Computed values

Within r2SCAN+rVV10, the band of the bend of OH bonded to Ga and In (the higher in wavenumber of 2 such; one mode per cell) at the reacting site before the step O-H* + Si2Cl6 → O-Si(SiCl3)Cl2* + HCl (SiCl3 = trichlorosilyl) on amorphous InGaZnO4 with 6.9 OH per nm² (1.2 nm² cell) (remark: not checked against measurements; one small patch, and a learned potential made the glass) is found to have an infrared band strength per cell for out-of-plane polarisation of 8.0 km/mol.

Within DFT-PBEsol, the band of the twist of CH2 bonded to two C (mixed with the wag of CH2 bonded to two C; the higher in wavenumber of 2 such; one mode per cell) at the reacting site after the step Ru(chd)(CO)3 → Ru(chd)(CO)2* + CO (chd = 1,3-cyclohexadiene) on α-cristobalite SiO2(101) with 4.9 single silanols per nm² (1.6 nm² cell) (remark: not checked against measurements; the product may have lower forms) is found to have an infrared band strength per cell for out-of-plane polarisation of 0.7 km/mol.